* CH2CHOH* dissociation to CH2COH* + H* at the (111) surface of iridium: rev-vdW-DF2 (remark: this method missed its lab check) activation barrier from the adsorbed reactant 0.39 eV, energy of the transition state relative to the gas-phase reactant -1.13 eV
* the reaction Rh(CO)* → Rh* + CO* on Rh(211): optB88-vdW//rev-vdW-DF2 (remark: the same calculation in rev-vdW-DF2 missed its lab check) activation barrier from the adsorbed reactant 0.19 eV
* RuO3(OH)* dissociation to RuO4* + H* at the (10-11) surface of ruthenium: rev-vdW-DF2 (remark: this method missed its lab check; a bond is so stretched that an adsorbate may be little more than its pieces; the barrier may be far too high, as the path may not begin at the reactant's lowest pose) activation barrier from the adsorbed reactant 1.33 eV
* reaction COH* → OH* + C* on Mo/Si-terminated tetragonal MoSi2(110): optB88-vdW//rev-vdW-DF2 (remark: the same calculation in rev-vdW-DF2 missed its lab check) activation barrier from the adsorbed reactant 0.81 eV
* reaction Al(CH3CH(CH2)CH3)2Cl* → Al(CH3CH(CH2)CH3)Cl* + CH3CH(CH2)CH3* on Al-terminated θ-CuAl2(001): RPBE//rev-vdW-DF2 activation barrier from the adsorbed reactant 0.62 eV, energy of the transition state relative to the gas-phase reactant 0.33 eV
* CH3N* dissociation to CH3* + N* at the (110) surface of molybdenum: r²SCAN+rVV10//rev-vdW-DF2 (remark: the same calculation in rev-vdW-DF2 missed its lab check) activation barrier from the adsorbed reactant 1.65 eV
* splitting of surface-bound CHNH into surface-bound CNH and one hydrogen adatom on the silicon/titanium-terminated (131) face of C54 TiSi2 (a-axis shortest, c-axis longest): r²SCAN+rVV10//rev-vdW-DF2 (remark: the same calculation in rev-vdW-DF2 missed its lab check) activation barrier from the adsorbed reactant 0.92 eV
* CH2CHC(O)CHCHCHCH* dissociation to CH2CHC(O)CHCHCHC* + H* at the (111) surface of nickel: rev-vdW-DF2 (remark: this method missed its lab check; close to its periodic image, so may depend on the cell's size) activation barrier from the adsorbed reactant 0.57 eV